gaseous ZrCl3(OEt) by PBE0-D3(BJ) → dipole moment μ 3.71 D, HOMO energy, E_HOMO -9.05 eV, calculated energy difference between the LUMO and the HOMO 7.25 eV, ZPE 194.1 kJ/mol, S° at T = 298 K 446 J/(mol K), wavenumber of the strongest IR-active mode in the harmonic approximation 1186 cm⁻¹
an isolated pair of neutral B and Cr atoms, lowest electronic state found, positive if the Cr end is positive by scalar-relativistic r2SCAN → μ at 0.1 Å separation 1.89 D, μ at 0.125 Å separation 3.08 D, μ at 0.15 Å separation 3.03 D, μ at 0.2 Å separation 2.80 D, μ at 0.25 Å separation 2.55 D, μ at 0.3 Å separation 2.30 D
gaseous GaEt2Cl, name: chlorodiethylgallium by ωB97M-V without VV10//ωB97X-D3(BJ) → permanent dipole moment 2.87 D
gaseous SnCl4(PMe3) by PBE0-D3(BJ) → dipole moment μ 8.48 D, HOMO energy, E_HOMO -7.89 eV, calculated energy difference between the LUMO and the HOMO 5.49 eV, ZPE 313.5 kJ/mol, S° at T = 298 K 521 J/(mol K), wavenumber of the strongest IR-active mode in the harmonic approximation 975 cm⁻¹
gaseous Zn(C8H16NS2)2 (C8H16NS2 has SMILES CCCN(C(=S)[S-])C(C)CC), from the crystal with space group P21/c, 4 formula units per primitive cell, an ordered model of a disordered crystal by rev-vdW-DF2 → permanent dipole moment 0.19 D, harmonic frequency of the softest vibrational mode 13 cm⁻¹, average length of the Zn–S bonds 2.352 Å
gaseous Ni(iPrCp)2 by PBE0-D3(BJ) → dipole moment μ 0.41 D, HOMO energy, E_HOMO -5.04 eV, calculated energy difference between the LUMO and the HOMO 4.19 eV, ZPE 883.0 kJ/mol, S° at T = 298 K 573 J/(mol K), wavenumber of the strongest IR-active mode in the harmonic approximation 3043 cm⁻¹
gaseous Se(NMe2), name: (dimethylamido)selenium by ωB97M-V without VV10//ωB97X-D3(BJ) → permanent dipole moment 2.55 D
isolated neutral K–Pb atom pair, lowest-lying state found, taken as positive with the positive pole at Pb by scalar-relativistic r2SCAN → μ at 0.3 Å separation 3.26 D, μ at 0.35 Å separation 3.43 D, μ at 0.4 Å separation 1.51 D, μ at 0.45 Å separation -1.51 D, μ at 0.5 Å separation -2.42 D, μ at 0.6 Å separation -3.72 D
isolated neutral O–Na atom pair, lowest-lying state found, taken as positive with the positive pole at Na by scalar-relativistic r2SCAN → μ at 0.3 Å separation -0.87 D, μ at 0.35 Å separation -0.81 D, μ at 0.4 Å separation 1.27 D, μ at 0.45 Å separation 1.38 D, μ at 0.5 Å separation 0.42 D, μ at 0.6 Å separation -0.62 D
gaseous In(NMe2)2(OH) by PBE0-D3(BJ) → dipole moment μ 2.03 D, HOMO energy, E_HOMO -5.82 eV, calculated energy difference between the LUMO and the HOMO 4.70 eV, ZPE 459.9 kJ/mol, S° at T = 298 K 485 J/(mol K), wavenumber of the strongest IR-active mode in the harmonic approximation 2959 cm⁻¹
gaseous SiH3(SiCl3) by PBE0-D3(BJ) → dipole moment μ 1.59 D, HOMO energy, E_HOMO -8.59 eV, calculated energy difference between the LUMO and the HOMO 7.97 eV, ZPE 80.2 kJ/mol, S° at T = 298 K 373 J/(mol K), wavenumber of the strongest IR-active mode in the harmonic approximation 594 cm⁻¹
isolated neutral Li–Bi atom pair, lowest-lying state found, taken as positive with the positive pole at Bi by scalar-relativistic r2SCAN → μ at 0.125 Å separation 0.05 D, μ at 0.15 Å separation 0.04 D, μ at 0.2 Å separation -0.03 D, μ at 0.25 Å separation -0.17 D, μ at 0.3 Å separation -0.30 D, μ at 0.35 Å separation -0.31 D